Calculated properties

Compound; System; Method; Remark; Result
bare Cu(100); "surface Cu atom (bonded to 8 Cu, and to Br of the adsorbate; level with the adsorbate-free surface's top heavy atom; one of 4 alike) beside reacted HBr (split into Br (on Cu) and H (on Cu)), coverage 0.99 per nm²"; r2SCAN ΔSCF on r2SCAN+rVV10 geometries; other products may be lower; "Cu 2p3/2 binding energy (referenced to the Fermi level, calibrated to one measured line) 932.54 eV; Cu 2p3/2 binding energy shift relative to the substrate peak -0.26 eV; initial-state component of the Cu 2p3/2 binding energy shift with respect to the substrate line -0.56 eV; screening component of the substrate-referenced copper 2p3/2 binding-energy shift 0.30 eV"
(2×1)-reconstructed Ge(100) surface with each dimer atom capped by a single H; "gain peak (mostly the symmetric C-H stretch of CH3 bonded to N; the lower in wavenumber of 2 such) in the infrared difference spectrum (after less before, reacting groups only, field normal to the surface, 20 cm-1 line width) of the step Ge-H* + Hf(NMe2)4 → Ge-Hf(NMe2)3* + HNMe2, 1.3 nm² cell"; r2SCAN+rVV10; "not checked against measurements; the product may have lower forms"; height-matched single-line IR intensity gained per simulation cell 7.2 km/mol
amorphous InZnO_x (In/Zn = 1/5); O atom (neighbours Zn at 2.02 Å (which has 4 O), Zn at 2.03 Å (4 O), In at 2.10 Å (5 O), In at 2.23 Å (5 O)), defect-free, quenched sample 4, 1 eV broadening, energy scale calibrated to ZnO's measured peak; r2SCAN with a full core hole; "not checked against measurements; a learned potential made the glass"; "peak absorption cross section at the oxygen K edge (1st peak out of 4) 0.99 Mb; O K-edge absorption cross section at the 2nd of 4 peaks 0.76 Mb; σ_peak (O K-edge XAS, peak 3 of 4) 0.50 Mb; absolute height of the 4th of 4 oxygen K-edge XAS peaks 0.40 Mb"
monoclinic hafnium oxide; complex of substitutional Ta on the Hf site and a N interstitial defect (Ta_Hf–N_i), charge +1, spin 1/2, about C1 symmetry, nucleus: Ta with 7 O at 2.00 to 2.27 Å and 1 N at 2.10 Å, part of the defect, 2.1 Å from the atom with the most spin; r2SCAN on HSE06 geometries; this charge is never the stable one; net unpaired spin inside the atomic Voronoi polyhedron -0.020 electrons